Calculated properties

r²SCAN predicts that a neutral missing S atom (V_{S}) in SrBa3NaSiS4 [I-4, No. 82] has a vacancy-induced change in total magnetic moment of 0.80 μB.